## Zr6MoWN12 (space group Cm, no. 8)
hybrid DFT (HSE06) results
formation energy: -1.30 eV per atom